DFT results

When HfI₄ on TiN(111) with θ(O) = 1 ML in the next N lattice positions and θ(H) = 1/3 ML on top of the O (molecular adsorbate, areal density 1.08 nm⁻²) is calculated with vdW-DF2 (remark: not checked against measurements; an idealized termination), the adsorption energy (negative if bound) is -0.89 eV.
When Hf(NMe2)4 adsorbed on amorphous HfO2 with 6.7 F per nm² (coverage 0.84 per nm², intact) is calculated with HSE06-D3//r2SCAN+rVV10 (remark: not checked against measurements; one small patch, and a learned potential made the glass; the surface is metastable, as it has a lower form), the adsorption energy (negative if bound) is -2.92 eV.
We ran rev-vdW-DF2 on Hf(OEt)4 adsorbed on bare Ru(0001) (coverage 0.63 per nm², intact) (remark: the same calculation in r2SCAN+rVV10 missed its lab check; counts from the monomer, though the vapour can be largely dimers) and found that its adsorption energy (negative if bound) is -2.78 eV.
We ran HSE06-D3//r2SCAN+rVV10 on AlEt3 adsorbed on bare amorphous InGaZnO4 (molecular adsorbate, areal density 0.86 nm⁻²) (remark: not checked against measurements; one small patch, and a learned potential made the glass; counts from the monomer, though the vapour can be largely dimers; at best metastable, as a reacted form is lower in r2SCAN+rVV10) and found that its adsorption energy (negative if bound) is -2.75 eV.
We ran r2SCAN+rVV10 on benzene adsorbed on amorphous SiO2 with 4.1 F per nm² (molecular adsorbate, areal density 0.69 nm⁻²) (remark: not checked against measurements; one small patch, and a learned potential made the glass; the surface is metastable, as it has a lower form) and found that its adsorption energy (negative if bound) is -0.52 eV.
When W(CO)6 adsorbed on hydroxylated α-Al2O3(0001), with 15.3 bridging OH per nm² (coverage 0.73 per nm², intact) is calculated with r2SCAN+rVV10 (remark: not checked against measurements), the adsorption energy (negative if bound) is -0.46 eV.
When Ni(acac)2 adsorbed on Ni/Si-terminated NiSi(111) (acac: acetylacetonate) is calculated with RPBE//rev-vdW-DF2 (remark: the same calculation in rev-vdW-DF2 missed its lab check; an adsorbed state has a lower form, perhaps behind a barrier), the adsorption energy (negative if bound) is -0.01 eV and the formation energy (against Ni(s), CH4(g), H2O(g) and H2(g)) is 12.85 eV.
We ran RPBE//rev-vdW-DF2 on SiH2Cl2 adsorbed on Ni-terminated δ-Ni2Si(100) (axes b < a < c) precovered with 2.9 CH2CHCH2 per nm² (in-plane cell area 1.05 nm²) (remark: the same calculation in rev-vdW-DF2 missed its lab check on clean surfaces; the layer rearranges into a higher form than its reference, and a lower one may exist) and found that its adsorption energy (negative if bound) is -0.05 eV.
When Al(C2H5)3 adsorbed on Al/Sc-terminated Al3Sc(111) precovered with 6.9 Cl per nm² (1.16 nm² cell) is calculated with optB88-vdW//rev-vdW-DF2 (remark: the same calculation in rev-vdW-DF2 missed its lab check on clean surfaces), the adsorption energy (negative if bound) is -0.99 eV.
We ran RPBE//rev-vdW-DF2 on Mo(N(CH3)2)4 adsorbed on Mo(110) precovered with 9.1 C per nm² (1.75 nm² cell) (remark: the same calculation in rev-vdW-DF2 missed its lab check on clean surfaces; the surface itself rearranges; the layer rearranges into a lower form than its reference; it may split as it lands; the layer has a lower arrangement that the search missed; may include a further rebuilding of the surface) and found that its adsorption energy (negative if bound) is -1.53 eV.
We ran RPBE//rev-vdW-DF2 on Co(CO)₃(NO) on the Co/Si-terminated (100) surface of CoSi (remark: the same calculation in rev-vdW-DF2 missed its lab check; a pose with a barely broken bond is lower; some starts fell apart, so it may be short-lived) and found that its adsorption energy (negative if bound) is -0.34 eV and its formation energy (against Co(s), CH4(g), H2O(g), NH3(g) and H2(g)) is 8.39 eV.
We ran RPBE-D3//r2SCAN+rVV10 on HexSH adsorbed on Si(100)-(2×1), with one Cl on each dimer atom (molecular adsorbate, areal density 0.85 nm⁻²) (remark: not checked against measurements) and found that its adsorption energy (negative if bound) is -0.44 eV.
When CF₂ on a suspended single layer of WSe₂ (molecular adsorbate, areal density 0.66 nm⁻²) is calculated with HSE06-D3//r2SCAN+rVV10 (remark: not checked against measurements), the adsorption energy (negative if bound) is -0.20 eV.
We ran rev-vdW-DF2 on HfCp(NMe2)3 adsorbed on bare W(110) (coverage 0.88 per nm², intact) (remark: the same calculation in r2SCAN+rVV10 missed its lab check) and found that its adsorption energy (negative if bound) is -3.05 eV.
We ran rev-vdW-DF2//r2SCAN+rVV10 on HCHO adsorbed on β-Si3N4(0001) with 6.0 NH2 and 6.0 NH per nm² (coverage 0.67 per nm², intact) (remark: not checked against measurements; at best metastable, as a reacted form is lower in r2SCAN+rVV10) and found that its adsorption energy (negative if bound) is -0.32 eV.
When MoO2Cl2 adsorbed on Si-terminated tetragonal MoSi2(112) precovered with 4.8 Cl per nm² (1.24 nm² cell) is calculated with r2SCAN+rVV10//rev-vdW-DF2 (remark: the same calculation in rev-vdW-DF2 missed its lab check on clean surfaces; the surface itself rearranges; the layer rearranges into a higher form than its reference, and a lower one may exist), the adsorption energy (negative if bound) is -1.80 eV.